A pair made of a Sc atom occupying a Ga lattice site and a N interstitial in GaN (charge 0, spin 1/2, about C1 symmetry, nucleus: Ga with 4 N at 1.93 to 1.96 Å, 4.48 Å from the atom with the most spin) was studied in HSE06 hybrid DFT (remark: the isotropic part lacks core polarization), where its isotropic hyperfine parameter a(⁶⁹Ga) equals 9.04 MHz and its axial hyperfine coupling constant b of ⁶⁹Ga (with A∥ = a + 2b) equals 1.52 MHz.